At the r²SCAN+rVV10 level, tetragonal Mn₂Al [I4/mmm] shows a maximum local magnetic moment of 3.07 Bohr magnetons, a magnetisation μ0M of 0.00 T, a magnitude of the spin polarisation P at the Fermi energy of 0.00 % and a FM stabilisation energy against the most favourable competing order of -50 meV per magnetic atom.
At the r²SCAN level, K2NiF4-type K₂CoF₄ [I4/mmm] shows a maximum local magnetic moment of 2.59 Bohr magnetons and a magnetisation μ0M of 0.00 T.
At the r²SCAN level, rhombohedral FePd₆ [R-3m] (remark: the magnetic order is undecided) shows a maximum local magnetic moment of 3.60 Bohr magnetons, a magnetisation μ0M of 0.54 T, a magnitude of the spin polarisation P at the Fermi energy of 2 % and a FM stabilisation energy against the most favourable competing order of 2 meV per magnetic atom.
At the r²SCAN level, rhombohedral NiHfF₆ [R-3] shows a maximum local magnetic moment of 1.74 Bohr magnetons, a magnetisation μ0M of 0.00 T and a FM stabilisation energy against the most favourable competing order of -2 meV per magnetic atom.
According to r²SCAN, tetragonal Fe₂Co₂Al₇ [I4/mmm] (remark: the magnetic order is undecided) has a maximum local magnetic moment of 0.86 Bohr magnetons, a magnetisation μ0M of 0.00 T, a magnitude of the spin polarisation P at the Fermi energy of 0.00 % and a FM stabilisation energy against the most favourable competing order of -2 meV per magnetic atom.
At the r²SCAN+rVV10 level, monoclinic Ba₆SnO₂ [C2/m] (remark: the magnetic order is undecided) shows a maximum local magnetic moment of 0.04 Bohr magnetons, a magnetisation μ0M of 0.05 T and a magnitude of the spin polarisation P at the Fermi energy of 1 %.
At the r²SCAN+rVV10 level, monoclinic Mo₅Cr₁₁ [Pm] shows a maximum local magnetic moment of 2.40 Bohr magnetons, a magnetisation μ0M of 0.01 T and a magnitude of the spin polarisation P at the Fermi energy of 2 %.
At the r²SCAN level, orthorhombic Y₄CoGa₃ [Pmm2] shows a maximum local magnetic moment of 1.60 Bohr magnetons, a magnetisation μ0M of 0.06 T, a magnitude of the spin polarisation P at the Fermi energy of 10 % and a FM stabilisation energy against the most favourable competing order of 5 meV per magnetic atom.
According to r²SCAN, cubic Ca₄Os₆O₁₉ [I23] has a maximum local magnetic moment of 0.59 Bohr magnetons, a magnetisation μ0M of 0.00 T and a FM stabilisation energy against the most favourable competing order of -20 meV per magnetic atom.
At the revTPSS level, tetragonal MnFe₂Co₃ [P4/mmm] shows a maximum local magnetic moment of 3.04 Bohr magnetons, a magnetisation μ0M of 2.39 T, a magnitude of the spin polarisation P at the Fermi energy of 37 % and a FM stabilisation energy against the most favourable competing order of 151 meV per magnetic atom.
According to r²SCAN, orthorhombic Sc₇Ni₂Te₂ [Imm2] (remark: the magnetic order is undecided) has a maximum local magnetic moment of 0.09 Bohr magnetons, a magnetisation μ0M of 0.04 T, a magnitude of the spin polarisation P at the Fermi energy of 8 % and a FM stabilisation energy against the most favourable competing order of 1 meV per magnetic atom.
At the r²SCAN level, orthorhombic Sc₄MgIn₃ [Pmma] shows a maximum local magnetic moment of 0.28 Bohr magnetons, a magnetisation μ0M of 0.00 T, a magnitude of the spin polarisation P at the Fermi energy of 0.00 % and a FM stabilisation energy against the most favourable competing order of -7 meV per magnetic atom.